[DFT (PBEsol)] Ag4SiGeTe6 (space group Cm): enthalpy of formation = -0.02 eV per atom
[MACE-MPA-0 (machine-learned potential)] FeCo4Pd5PtCu (space group Pm): enthalpy of formation = -0.01 eV per atom
[DFT (PBEsol)] InPdHf (space group P-62m): enthalpy of formation = -0.58 eV per atom
[r2SCAN meta-GGA] GaAgMg2Ba (space group I4mm): enthalpy of formation = -0.28 eV per atom
[DFT (PBEsol)] Ni3CoZr2Ge3 (space group Amm2): enthalpy of formation = -0.64 eV per atom
[MACE-MPA-0 (machine-learned potential)] GaLa2Te (space group R-3m): enthalpy of formation = -1.04 eV per atom
[PET-OMat-S (machine-learned potential)] CaSrBa2S4 (space group Cmmm): enthalpy of formation = -2.04 eV per atom
[revTPSS] Ca2ScSbO6 (space group Fm-3m): enthalpy of formation = -2.66 eV per atom
[r2SCAN+D3(BJ)] Cd4BeSSe4 (space group R3m) (remark: doubtful: it includes the strain energy of another functional's geometry): enthalpy of formation = -0.72 eV per atom
[r2SCAN+SOC] MoV4Ta5 (space group Cm) (remark: doubtful: it includes the strain energy of another functional's geometry): enthalpy of formation = -0.02 eV per atom
[r2SCAN meta-GGA] InAlIr2O8 (space group P-1): enthalpy of formation = -1.52 eV per atom
[rev-vdW-DF2] Te6As7P (space group Pm): enthalpy of formation = 0.04 eV per atom